Calculations on ZrCoPb (space group P-62m) with DFT (r2SCAN) yield a density of 10.71 g/cm^3, an energy relative to competing phases of 98 meV/atom, an atomization energy per atom of 4.57 eV per atom and an electronic DOS g(E$_F$) of 0.25 per eV per atom. When CuS2 (Pa-3) is measured, the density is 4.24 g/cm³ (pyrite type). With r²SCAN+rVV10, we obtain for CuS2 (space group Pa-3) a density of 4.44 g/cm^3, an energy relative to competing phases of -20 meV/atom, an atomization energy per atom of 3.64 eV per atom and an electronic DOS g(E$_F$) of 0.48 per eV per atom. Calculations on Cu$_4$MgZr$_3$ (space group Im$\bar{3}$m, cubic) with DFT-PBE yield a density of 6.67 g/cm^3, an atomization energy per atom of 4.38 eV per atom and an electronic DOS g(E$_F$) of 0.85 per eV per atom. Calculations on BeGe$_3$Na$_2$ (space group Pmma, orthorhombic) with r²SCAN+rVV10 yield a density of 3.57 g/cm^3, an atomization energy per atom of 3.14 eV per atom and an electronic DOS g(E$_F$) of 0.10 per eV per atom. With r²SCAN+rVV10, we obtain for Cd$_3$GaSb$_3$ (space group C222$_1$, orthorhombic) a density of 6.25 g/cm^3, an energy relative to competing phases of 87 meV/atom, an atomization energy per atom of 2.22 eV per atom and an electronic DOS g(E$_F$) of 0.08 per eV per atom. With DFT-PBE, we obtain for Mn$_4$Os$_2$Si$_3$Ti$_3$ (space group Imm2, orthorhombic) a density of 9.01 g/cm^3, an energy relative to competing phases of 64 meV/atom, an atomization energy per atom of 5.69 eV per atom and an electronic DOS g(E$_F$) of 0.63 per eV per atom. With DFT (r2SCAN), we obtain for As$_3$PSc$_5$ (space group P4/nmm, tetragonal) a density of 4.43 g/cm^3, an energy relative to competing phases of 37 meV/atom, an atomization energy per atom of 5.01 eV per atom and an electronic DOS g(E$_F$) of 0.27 per eV per atom. With r²SCAN+U, we obtain for Li$_2$Mn$_5$O$_{11}$ (space group C2/m, monoclinic) a density of 4.14 g/cm^3. Calculations on U3SnN (space group Pm-3m) with DFT (r2SCAN) yield a density of 12.42 g/cm^3, an atomization energy per atom of 5.53 eV per atom and an electronic DOS g(E$_F$) of 1.144 per eV per atom. With DFT (r2SCAN), we obtain for BeHfNi (space group Pnma, orthorhombic) a density of 10.36 g/cm^3, an energy relative to competing phases of 19 meV/atom, an atomization energy per atom of 5.35 eV per atom and an electronic DOS g(E$_F$) of 0.55 per eV per atom. In experiments on Mg3O8P2 (farringtonite, P21/c), the density is 2.76 g/cm³. With DFT (r2SCAN), we obtain for Mg$_3$O$_8$P$_2$ (space group R$\bar{3}$m, rhombohedral) a density of 3.44 g/cm^3, an energy relative to competing phases of 94 meV/atom and an atomization energy per atom of 5.43 eV per atom. Calculations on B$_2$GdNi$_2$ (space group I4/mmm, tetragonal) with DFT (r2SCAN) yield a density of 8.12 g/cm^3, an energy relative to competing phases of 109 meV/atom, an atomization energy per atom of 5.58 eV per atom and an electronic DOS g(E$_F$) of 0.46 per eV per atom. Calculations on O$_4$Te$_2$Zr$_3$ (space group P4/nmm, tetragonal) with r²SCAN+rVV10 yield a density of 6.49 g/cm^3, an energy relative to competing phases of 31 meV/atom and an atomization energy per atom of 6.67 eV per atom. With DFT (r2SCAN), we obtain for V4Co11Si5 (space group I4/m) a density of 7.46 g/cm^3, an energy relative to competing phases of -8 meV/atom, an atomization energy per atom of 5.13 eV per atom and an electronic DOS g(E$_F$) of 0.41 per eV per atom. With DFT (r2SCAN), we obtain for Nb2Co3Sn2 (space group P-4m2) a density of 8.97 g/cm^3, an energy relative to competing phases of 117 meV/atom, an atomization energy per atom of 4.93 eV per atom and an electronic DOS g(E$_F$) of 0.35 per eV per atom. Calculations on CdS2O7 (space group P21) with DFT (r2SCAN) yield a density of 3.16 g/cm^3, an energy relative to competing phases of 6 meV/atom and an atomization energy per atom of 4.10 eV per atom. With DFT-PBE, we obtain for LaRh$_2$Sn$_2$ (space group P4/nmm, tetragonal) a density of 8.70 g/cm^3, an energy relative to competing phases of -27 meV/atom, an atomization energy per atom of 5.14 eV per atom and an electronic DOS g(E$_F$) of 0.70 per eV per atom. With DFT (r2SCAN), we obtain for Bi4CuCoO8 (space group P-4) a density of 8.34 g/cm^3, an energy relative to competing phases of 108 meV/atom and an atomization energy per atom of 4.02 eV per atom. Calculations on Os$_3$Si$_3$Ta$_2$Zr (space group Ima2, orthorhombic) with DFT-PBE yield a density of 13.38 g/cm^3, an energy relative to competing phases of -15 meV/atom, an atomization energy per atom of 7.48 eV per atom and an electronic DOS g(E$_F$) of 0.50 per eV per atom. Calculations on Si$_2$Tc (space group I4/mmm, tetragonal) with DFT (r2SCAN) yield a density of 6.61 g/cm^3, an energy relative to competing phases of 168 meV/atom, an atomization energy per atom of 5.55 eV per atom and an electronic DOS g(E$_F$) of 0.47 per eV per atom. When Cs2Te (Pnma) is measured, the density is 4.3 g/cm³ (pycnometric). With DFT-PBE, we obtain for Cs$_2$Te (space group Pnma, orthorhombic) (nonmagnetic calculation) a density of 3.98 g/cm^3 and an atomization energy per atom of 2.31 eV per atom. When B2O3 (amorphous, vitreous) is measured, the density is 1.844 g/cm³ (298 K). When B2O3 (phase not stated) is measured, the cohesive energy is 748.81 kcal/mol (single crystal, 0 K). Calculations on B$_2$O$_3$ (space group Cm, monoclinic) (nonmagnetic calculation) with r²SCAN+rVV10 yield a density of 1.82 g/cm^3 and an atomization energy per atom of 6.76 eV per atom. Calculations on BrCl$_3$Cs$_2$Pt (space group Amm2, orthorhombic) with DFT (r2SCAN) yield a density of 3.99 g/cm^3, an energy relative to competing phases of 11 meV/atom and an atomization energy per atom of 3.30 eV per atom. Calculations on FeNiSi$_2$W$_2$ (space group Cmcm, orthorhombic) (nonmagnetic calculation) with DFT (r2SCAN) yield a density of 12.33 g/cm^3, an atomization energy per atom of 6.06 eV per atom and an electronic DOS g(E$_F$) of 0.517 per eV per atom. With r²SCAN+rVV10, we obtain for Rb2CuTaS4 (space group C2) a density of 4.11 g/cm^3, an energy relative to competing phases of -12 meV/atom and an atomization energy per atom of 4.58 eV per atom. With DFT (r2SCAN), we obtain for Ba2AgReO6 (space group C2/m) a density of 7.34 g/cm^3 and an atomization energy per atom of 5.36 eV per atom. Calculations on LiCa2Ag (space group Fm-3m) with DFT (r2SCAN) yield a density of 2.98 g/cm^3, an energy relative to competing phases of 44 meV/atom, an atomization energy per atom of 2.29 eV per atom and an electronic DOS g(E$_F$) of 0.94 per eV per atom. Experimentally, GdAl (Pm-3m) has a density of 5.937 g/cm³ (cubic, X-ray density). With DFT (r2SCAN), we obtain for CsCl-type GdAl (space group Pm-3m) a density of 6.37 g/cm^3, an energy relative to competing phases of 71 meV/atom, an atomization energy per atom of 4.21 eV per atom and an electronic DOS g(E$_F$) of 0.20 per eV per atom. With r²SCAN+rVV10, we obtain for CFY (space group C2/m, monoclinic) a density of 4.79 g/cm^3, an energy relative to competing phases of 55 meV/atom, an atomization energy per atom of 6.56 eV per atom and an electronic DOS g(E$_F$) of 0.17 per eV per atom. Calculations on SrBi3 (space group Pm-3m) with r²SCAN+rVV10 yield a density of 9.39 g/cm^3, an energy relative to competing phases of 35 meV/atom, an atomization energy per atom of 2.91 eV per atom and an electronic DOS g(E$_F$) of 0.42 per eV per atom. As measured, Na3As (hexagonal, P63/mmc) has a density of 2.328 g/cm³. Calculations on Na3As (space group P63cm) with DFT (r2SCAN) yield a density of 2.42 g/cm^3, an energy relative to competing phases of -243 meV/atom and an atomization energy per atom of 2.08 eV per atom. Calculations on Ca3Co2O6 (space group C2/c) with r²SCAN+U yield a density of 4.52 g/cm^3 and an energy relative to competing phases of 31 meV/atom.